Computed values

Task: estimate the HSE06+SOC result for As1 Au2 P2 (C2/m, monoclinic).
Answer: intrinsic carrier concentration at room temperature 4.5e+18 cm⁻³, intrinsic carrier concentration at 600 K 1.2e+19 cm⁻³ and intrinsic carrier concentration at 900 K 2.4e+19 cm⁻³

Task: estimate the r2SCAN+SOC result for holes in Ba3Y2O6 (I4/mmm).
Answer: maximum PF/τ at room temperature with a Seebeck coefficient of at least 100 μV/K in magnitude 5.7 ×10¹⁰ W/(m K² s)

Task: estimate the r²SCAN result for F3 Ga2 O9 P3 (P6₃/m, hexagonal).
Answer: average volume per atom 12.6 Å³ per atom

Task: estimate the HSE06+SOC result for free carriers (electrons) in Ag1 O8 Sc1 Se2 (C2/m, monoclinic).
Answer: (S²σ/τ)_max at room temperature 5.6 ×10¹⁰ W/(m K² s), (S²σ/τ)_max at T = 600 K 18 ×10¹⁰ W/(m K² s) and (S²σ/τ)_max at T = 900 K 29 ×10¹⁰ W/(m K² s)

Q: What does r2SCAN and PBEsol+U give for wurtz-stannite Ag₂MnSnS₄?
A: The max. polar LO freq. is 360 cm⁻¹.

Task: estimate the r²SCAN result for dibarium germanate (P2₁/m, monoclinic).
Answer: √⟨u²⟩ per Cartesian component for Ba at 298 K 0.122 Å, √⟨u²⟩ per Cartesian component for Ge at 298 K 0.099 Å and √⟨u²⟩ per Cartesian component for O at 298 K 0.137 Å

Q: What does r2SCAN and r2SCAN+rVV10 give for Cd1 Se4 Zn3 (Amm2, orthorhombic) (remark: signs depend on the cell's orientation)?
A: The r42^ion is -0.36 pm/V, the r23^ion is -0.35 pm/V, the r51^ion is 0.48 pm/V, the r13^ion is 0.28 pm/V and the r33^ion is 0.00 pm/V.

Task: estimate the r2SCAN+SOC result for free carriers (electrons) in Cd1 Hg1 Te2 (P3m1, trigonal) (remark: The undoped crystal's own electrons and holes change the coefficient by 10 μV/K or more up to 10¹⁸ per cm³ at 600 K and up to 10¹⁹ at 900 K, and the second set's often at heavier doping and lower temperature too. Those values hang on the gap, and on giving electrons and holes the same relaxation time. r2SCAN usually makes a gap too narrow. HSE06 gives these bands a gap of 0.34 eV).
Answer: maximum PF/τ at room temperature with a Seebeck coefficient of at least 100 μV/K in magnitude 0.44 ×10¹⁰ W/(m K² s), maximum PF/τ at 600 K with a Seebeck coefficient of at least 100 μV/K in magnitude 1.4 ×10¹⁰ W/(m K² s) and maximum PF/τ at 900 K with a Seebeck coefficient of at least 100 μV/K in magnitude 3.3 ×10¹⁰ W/(m K² s)